Co4Ni2Al9 [R3] | EAM (force field) | volume 16 Å³/atom